First-principles data

Compound; Space group; Case; Method; Remark; Ionization potential [eV]
Cu2HfS2Se; C2/m; (001) surface, 13.3 Å film; PBEsol; -; 4.47
O₆SrV₂(110) surface; C2/m; 13.4 Å film; HSE06; doubtful: the cells may differ in a second way, such as a distortion that only some of them made, so their differences needn't come from the stated change; 7.62
Cl₂Cs(010) surface; C2/m; 7.1 Å film; PBEsol; -; 5.10
Cu₂S₅Sr₂U(010) surface; C2/m; 3.9 Å film; PBEsol; -; 3.56
Bi₂MgO₆(001) surface; P4₂/mnm; 9.8 Å film; HISS+SOC; -; 8.74
O₃PdSe; C2/m; nanosheet, 3 layers; optB86b-vdW; -; 5.17
AlGe₂O₆Ta; -; nanosheet; PBEsol; -; 5.83
Ge3Si; Pmc21; (010) surface, 20.6 Å film, hydrogen-capped; rMS-RPBEl; -; 4.18
CsCl-type CsH(110) surface; Pm-3m; 7.9 Å film; r2SCAN+D3(BJ); -; 2.99
B₂O₆U; C2/c; nanosheet, 2 layers; EV93; -; 7.51
HfSe₆SnZr; R3; nanosheet, 2 layers; r2SCAN+D3(BJ); -; 6.15
Mg3ZnO4; Imm2; (100) surface, 5.2 Å film; HISS; -; 6.58
As₄BeSn₂Zn(100) surface; I-4; 14.3 Å film; r2SCAN; -; 5.07
HgMgS₂(100) surface; Pna2₁; 7.1 Å film; PBEsol; -; 6.12
SbScTe₃(010) surface; Pnma; 6.3 Å film; BEEF-vdW; -; 5.31
MgTe₃Zn₂(110) surface; C222₁; 11.8 Å film; AM05; -; 5.51
GaInSeTe; P3m1; nanosheet, 1 layer; r2SCAN+D3(BJ)-ATM; doubtful; 5.47
CoC4N2H4Cl2; Cmmm; sheet, 1 layer; rVV10; doubtful; 4.62
PbSn₂Te₃(010) surface; Immm; 6.3 Å film; HSE06; -; 4.33
O₆PbRa₂Te(110) surface; Fm-3m; 12.3 Å film; HSE06; -; 5.63
GdOCl; P4/nmm; (100) surface, 3.9 Å film; HSE06; -; 7.92
As₂In₆N₃P(10-10) surface; P31m; 5.8 Å film; r2SCAN+D4; -; 5.22
Cl₂FRb(010) surface; Cm; 11.5 Å film; LDA; -; 6.24
CdMg₂Se₄Zn(11-20) surface; P3m1; 8.3 Å film; r2SCAN+D3(BJ)-ATM; -; 6.20